PdCu4Sb (F-43m), Li substituting for Cu, 1 in 16; DFT-PBEsol; DOS within ~0.4 eV of E_F 0.415 states/eV per atom
MgCd3Zn2S6 (Cm); PET-OMat-S (machine-learned potential); compression modulus 57 GPa
monoclinic HfTiSnS6 (Cm), v_S^× defect (next to 1 Sn and 2 Ti), simulation box of 27 atoms; mTASK; computed largest E_g near the Fermi energy 0.732 eV; computed HOMO-LUMO gap 0.000 eV
monoclinic TiPd2Au4 (C2/m), Mo_Ti defect, site fraction 1/4; optB88-vdW (remark: doubtful: it includes the strain energy of another functional's geometry); ΔE_sub 2.4 eV
MgZn2O3, (10-10) slab, slab thickness ca. 10 Å, Miller indices {211} referred to the underlying cubic lattice; DFT-PBEsol; a 3.012 Å; unit-cell edge length b 7.343 Å; avg. NN distance r_NN 1.974 Å; distance between the outermost atomic planes 9.328 Å
monoclinic Ba5Mg(110) slab (C2/m), thickness t = 8.3 Å; DFT-PBEsol; avg. NN distance r_NN 3.798 Å; height difference between the highest and lowest nuclei in the film 7.300 Å; shortest interatomic distance 3.594 Å
tetragonal MgLa2InN (P4/mmm); vdW-DF3-opt2; DOS within ~0.4 eV of E_F 0.463 states/eV per atom
orthorhombic CdZn4O5 (Imm2), N_O defect (next to 2 Cd and 2 Zn), site fraction 1/15; HISS; computed largest E_g near the Fermi energy 2.635 eV; computed HOMO-LUMO gap 2.635 eV; net magnetic moment of the simulation cell (spin only) 1 Bohr magnetons; largest atomic spin magnetic moment 0.679 Bohr magnetons
tetragonal Au4GaSnSb2(100) slab (I4/mmm), thickness t = 8.4 Å; DFT-HSE06 (remark: doubtful: it includes the strain energy of another functional's geometry); surface energy γ 0.3 J/m²
CdAt2, sheet; HSE12; valence band maximum below the vacuum level 6.6 eV
tetragonal La2SbO2 (I4/mmm); r²SCAN+SOC; DOS within ~0.2 eV of E_F 0.174 states/eV per atom
Pb4CdS5 (I4/m), (100) surface, 9.2 Å film; DFT-HSE06; valence band maximum below the vacuum level 4.8 eV
rhombohedral In2TeSe (R-3m), Se_Te^× defect, simulation box of 28 atoms; DFT-PBEsol; DOS within ~0.4 eV of E_F 0.472 states/eV per atom
Ag2HgGeS4 (I-42m); DFT-PBEsol; computed HOMO-LUMO gap 0.092 eV
trigonal Mg2Pd4In3 (P-3m1); DFT-r2SCAN; ΔH_f -0.6 eV/atom
tetragonal Hf2Au2In (P4_2/mnm); r²SCAN+SOC; DOS within ~0.4 eV of E_F 0.494 states/eV per atom